Calculated properties

| formula | space group | system | theory | remark | result |
|---|---|---|---|---|---|
| La2Ni2Zn(100) | Immm, no. 71 | t_film = 6.5 Å | r2SCAN meta-GGA | - | DOS near EF (about ±0.2 eV) 0.773 states/eV per atom |
| HfVGe | P4/nmm | (100) surface, 14.6 Å film | rev-vdW-DF2 | - | DOS near EF (about ±0.2 eV) 0.686 states/eV per atom |
| Nb4Mo(110) | I4/m, no. 87 | t_film = 10.3 Å | HSE12 | - | DOS near EF (about ±0.2 eV) 0.696 states/eV per atom |
| TiNbMnRu | F-43m | (110) surface, 6.5 Å film | DFT (PBEsol) | - | DOS near EF (about ±0.2 eV) 0.948 states/eV per atom; degree of spin polarisation around EF -32.27 %; largest local spin magnetic moment μ_spin 2.134 μ_B |
| Co2Ni | I4/mmm | - | AM05 | - | DOS near EF (about ±0.2 eV) 1.116 states/eV per atom; average vF 3.033 10⁵ m/s; degree of spin polarisation around EF -71.36 %; largest local spin magnetic moment μ_spin 1.577 μ_B |
| Au4CuGa(010) | Cmmm, no. 65 | t_film = 16.3 Å | r2SCAN+D3(BJ)-ATM | - | DOS near EF (about ±0.2 eV) 0.266 states/eV per atom |
| lanthanum antimonide(110) | P4/mmm, no. 123 | t_film = 17.5 Å | optB86b-vdW | doubtful | DOS near EF (about ±0.2 eV) 0.484 states/eV per atom |
| AuCu(101) | I41/amd, no. 141 | t_film = 10.3 Å | DFT-LDA | - | DOS near EF (about ±0.2 eV) 0.310 states/eV per atom |